formula & space group & case & theory & remark & result \\
\hline
amorphous In-Ga-Zn oxide (In:Ga:Zn = 2:3:1) & - & O atom (of a hydroxyl; neighbours Ga at 1.93 Å (which has 5 O), In at 2.14 Å (6 O); H at 0.977 Å; 0.98 Å from the defect) at interstitial H (charge -1; as a hydroxyl; nearest metals In at 2.6 Å, Ga at 2.6 Å, In at 2.7 Å, Ga at 2.8 Å and In at 2.8 Å) & r2SCAN & not checked against measurements; a learned potential made the glass; metals trap two of the electrons, and in HSE06 such forms are almost never as stable as charge +1; includes a lasting rearrangement of the glass; without the cell's charged background, about 0.2 eV higher per unit of positive charge; with the core hole its sign may differ & initial-state ΔBE(O 1s) vs. the O mean in the defect-free film -0.25 eV; initial-state ΔBE(O 1s) vs. the same atom without the defect -0.47 eV \\
oxygen vacancy near the a-SiO₂/β-Ga₂O₃(2̄01) interface & - & 6.1 Å into the β-Ga2O3 from interface 1, at a site bonded to 4 Ga, Fermi level at the VBM of β-Ga2O3, against O2 molecules & HSE06 & one site in one model; not converged with the cell's size; not checked against measurements & E_f (q = +2) -1.72 eV \\
nickel disilicide & Fm3̄m, cubic & Co incorporated on the Si sublattice, chemical-potential range limited by precipitation of the pure elements or by vacancies forming spontaneously, without other compounds as competing phases & r2SCAN & not checked against measurements & heat of solution of bulk cobalt at the Ni-rich limit -0.46 eV; heat of solution of bulk cobalt at the Si-rich limit -0.29 eV \\
reactant complex of the gas-phase abstraction Rh(MeCp)(chd) + Cl → Rh(cyclo[C(CH2)CHCHCHCH])(chd) + HCl & - & doublet; chd: 1,3-cyclohexadiene & PBE0-D3(BJ)//ωB97X-D3(BJ) & not checked against measurements & enthalpy change from the free reactants at 298 K -191.1 kJ/mol \\
Ti2CN & I41/amd & interstitial Au, an ordered alloy & optB86b-vdW on r2SCAN geometries & not checked against measurements; it pushes an atom of C off its site & dissolution energy of Au, referenced to bulk Au 10.10 eV \\
reaction in which water breaks the Si-F bond of aqueous Si(OH)₃-F & - & in water alone, 1 additional explicit solvent water, associative mechanism & r2SCAN-D4/SMD//B3LYP-D4 & this method missed its lab check & Gibbs free energy of the reactant complex relative to the separated reactants at 25 °C 4.2 kJ/mol; ΔGIM relative to the sum of the isolated reactants (adduct intermediate, T = 25 °C) 32.3 kJ/mol; Gibbs free energy of TS2 (Si–F bond cleavage with 2 H transfers) relative to the separated reactants at 25 °C 86.7 kJ/mol; Gibbs energy ΔG of the post-reactive complex relative to the reactants at infinite separation (25 °C) 30.3 kJ/mol \\
3R-molybdenum disulphide & - & Rh incorporated on the Mo sublattice & HSE06 & - & zero-phonon line for electron capture in charge state 0 0.70 eV; relaxation energy for electron capture in charge state 0 0.12 eV; average phonon energy ⟨ħω⟩ for electron trapping at a defect of charge 0 24 meV; lower limit of the Huang-Rhys parameter for electron capture at q = 0 5.3; classical CC-diagram barrier to nonradiative electron trapping by a defect of charge 0 0.66 eV; photoluminescence peak energy for radiative recombination of a conduction-band electron with the defect in charge state 0 0.57 eV \\
hexagonal gallium nitride & - & Cd–Li complex (Cd_Ga–Liᵢ), ground-state structure at each charge state q & DD-r2SCAN & not checked against measurements & algebraically smallest eigenvalue of Pij, the elastic dipole tensor, in the 0 charge state (positive if the crystal expands) 15.4 eV; middle principal value of the elastic dipole tensor Pij at q = 0 (positive = expands the crystal) 16.3 eV; maximum eigenvalue of the elastic dipole tensor Pij for q = 0 (positive = expansive) 16.8 eV \\